Calculated properties

Crystal  Symmetry  System  Functional  Remark  Bulk modulus [GPa]
orthorhombic cobalt platinum silicide CoPtSi<sub>2</sub>  Pmc2<sub>1</sub>  -  PBEsol  -  207
monoclinic aluminum tantalum niobium oxide Al<sub>4</sub>Ta<sub>3</sub>NbO<sub>16</sub>  C2  -  MACE-MPA-0 (machine-learned potential)  -  195
tetragonal Hf-Co compound Hf<sub>2</sub>Co  I4/mcm  using the Ta<sub>2</sub>Co cell parameters  PBEsol  -  228
trigonal Ba-Ni-Au compound Ba<sub>6</sub>NiAu  P-31c  using the Ba<sub>6</sub>NiCu cell parameters  PBEsol  -  15
EuI3O9  P21/c  -  PBEsol  -  44
Mg4LaIn3  P4/mmm  -  PBEsol  -  47
Cu2ZnSnS2Se2  C2  -  PET-OMAD-S (machine-learned potential)  -  69
monoclinic chromium titanium niobium nitride Cr<sub>2</sub>TiNbN<sub>4</sub>  Cm  -  PET-OMat-S (machine-learned potential)  -  229
orthorhombic hafnium zirconium nickel germanide HfZr<sub>2</sub>Ni<sub>4</sub>Ge<sub>4</sub>  Immm  -  PBEsol  -  172
monoclinic Ti-W-Co-Cu compound TiWCoCu  Pm  -  SevenNet-0 (machine-learned potential)  doubtful: it relaxed to a cell whose proportions differ from the given one's by over 8%  226
YRuIr  Imma  -  PET-MAD-S 1.6 (machine-learned potential)  -  160
HfZr2GeO8  Cmmm  -  PBEsol  -  217